First-principles data

Ga3Al2InN6 [P31m] by RPBE → energy relative to the composition-weighted average of GaAlN2 and GaInN2 in their P3m1 forms -19.74 meV per atom